formula, symmetry, system, theory, electron effective mass [electron masses]
C6H4FNO2, P1, at a pressure of 2 GPa, HSE06+D3(BJ), 1.96